* LiMg₄Ru₂H₁₃ (P6₃/mmc, hexagonal): r2SCAN meta-GGA electron density of states mass 2.0 m_e, effective density of conduction states at 300 K 7.2e+19 per cm³, distance to the next conduction band 0.00 eV, hole mass 15 m_e, hole density of states mass 18 m_e, effective density of valence states at 300 K 1.9e+21 per cm³
* Cs₄SrPu₃O₁₂ (Im-3m, cubic): r2SCAN meta-GGA electron density of states mass 9.6 m_e, effective density of conduction states at 300 K 7.4e+20 per cm³, distance to the next conduction band of its spin 0.00 eV, distance to the conduction bottom of the other spin 1.20 eV, hole mass 1.4 m_e, hole density of states mass 1.3 m_e
* FeIn₂S₄ (iron indium sulfide) (Fd-3m, cubic): r2SCAN meta-GGA electron density of states mass 1.3 m_e, effective density of conduction states at 300 K 3.7e+19 per cm³, distance to the next conduction band of its spin 0.08 eV, hole mass 1.4 m_e, hole density of states mass 1.8 m_e, effective density of valence states at 300 K 6.1e+19 per cm³
* La5O4(TeO3)2Br3 (C2/m): r2SCAN meta-GGA electron density of states mass 3.0 m_e, effective density of conduction states at 300 K 1.3e+20 per cm³, distance to the next conduction band 0.42 eV, hole mass 4.9 m_e, hole density of states mass 14 m_e, effective density of valence states at 300 K 1.3e+21 per cm³
* Sr₂InUO₆ (P2₁/c, monoclinic): r²SCAN+U electron density of states mass 3.2 m_e, effective density of conduction states at 300 K 1.4e+20 per cm³, distance to the next conduction band of its spin 0.07 eV, hole density of states mass 36 m_e, effective density of valence states at 300 K 5.4e+21 per cm³, distance to the next valence band of its spin 1.13 eV
* Na₃Co(CO₃)(PO₄) (sodium cobalt carbonophosphate) (P2₁, monoclinic): r²SCAN+U electron density of states mass 34 m_e, effective density of conduction states at 300 K 4.9e+21 per cm³, distance to the next conduction band of its spin 0.00 eV, hole density of states mass 17 m_e, effective density of valence states at 300 K 1.7e+21 per cm³, distance to the next valence band of its spin 0.09 eV
* Ag₃Ni₂F₇ (I4/mmm, tetragonal): r²SCAN+U electron density of states mass 0.47 m_e, effective density of conduction states at 300 K 8.2e+18 per cm³, distance to the next conduction band of its spin 1.69 eV, hole mass 15 m_e, hole density of states mass 21 m_e, effective density of valence states at 300 K 2.4e+21 per cm³
* C₇H₆N₂O₈ (C2, monoclinic): r²SCAN+rVV10 electron density of states mass 7.4 m_e, effective density of conduction states at 300 K 5e+20 per cm³, distance to the next conduction band 0.01 eV, hole mass 2.4 m_e, hole density of states mass 4.9 m_e, effective density of valence states at 300 K 2.7e+20 per cm³